DFT results

compound, symmetry, case, method, remark, result
Rh2Pt, No. 62, "(100) face, slab thickness = 8.1 Å", r2SCAN, -, calculated VBM–CBM gap 0.00 eV
ZrNbO4, C2/m, "(001) surface, 12.8 Å film", r2SCAN-L, doubtful: it includes the strain energy of another functional's geometry, specific surface energy 0.82 J/m2
Ag2Cu3, No. 139, "(001) face, slab thickness = 8.7 Å", r2SCAN+SOC, doubtful: it includes the strain energy of another functional's geometry, specific surface energy 0.99 J/m2
Nb2CN, No. 187, -, r2SCAN, -, average DOS within approximately ±0.4 eV of the Fermi level 0.477 states/eV per atom